First-principles data

| Formula | System | Functional | Remark | Harmonic vibrational frequency of the band's lowest mode [cm-1] | Maximum harmonic wavenumber among the band's modes [cm-1] | Harmonic vibrational frequency for an electric field normal to the surface [cm-1] | Harmonic vibrational wavenumber for polarisation in the surface plane [cm-1] |
|---|---|---|---|---|---|---|---|
| α-cristobalite SiO2(101) with 4.9 single silanols per nm² | band of the O-H stretch of weakly hydrogen-bonded OH bonded to Si (the higher in wavenumber of 2 such; 4 modes per cell) at the reacting site after the step O-MoOCl3* + H2O → O-MoOCl2(OH)* + HCl (earlier: MoOCl4 binds at O-H and loses Cl as HCl), 1.6 nm² cell | r²SCAN+rVV10 | such values missed their lab check in r2SCAN+rVV10; the product may have lower forms | 3695 | 3772 | 3709 | 3726 |